Computed values

* clean Cu(111) surface, (cyclopentadienyl)tris(dimethylamido)hafnium adsorbed on a full inhibitor layer of 1,3-dimethylimidazol-2-ylidene (bound by IMe → C5H7N2* + ½ H2; 3.4 per nm²), less one molecule per cell,, in-plane cell area 1.48 nm²: transition-state theory on r²SCAN+rVV10 (remark: not checked against measurements; with estimated vibrations) Arrhenius activation energy for molecular desorption (250 °C) 0.87 eV, log10 A (s⁻¹), molecular desorption, 250 °C 19.1, log10 of the molecular desorption rate constant in s⁻¹ at 150 °C 8.7, log10 of the molecular desorption rate constant in s⁻¹ at 250 °C 10.7, log10 of the molecular desorption rate constant in s⁻¹ at 350 °C 12.0